DFT results

- polar orthorhombic (Pca21) Hf0.5Zr0.5O2 with Ga on 3.12% of the cation sites and P on 3.12% of the cation sites, stress-free, one quasi-random Hf15Zr15GaPO64 cell, single domain, axis 1 the long one and 3 along the polarization as counted from fluorite: HSE (remark: not checked against measurements) elastic constant C11 283 GPa, elastic constant C22 366 GPa, elastic constant C33 371 GPa, elastic constant C23 127 GPa, elastic constant C13 86 GPa, elastic constant C12 107 GPa
- Sr-doped polar orthorhombic (Pca2_1) ZrO2 with Sr on 3.12% of cation sites, compensating vacancies on 1.56% and uncompensated vacancies on 1.56% of the O sites, at zero stress, single quasirandom Zr31SrO62 supercell without domain walls, tensor axes: 1 long axis, 3 along P (P = 0 in fluorite): r2SCAN+rVV10 (remark: not checked against measurements) elastic constant C11 354 GPa, elastic constant C22 355 GPa, elastic constant C33 349 GPa, elastic constant C23 117 GPa, elastic constant C13 110 GPa, elastic constant C12 140 GPa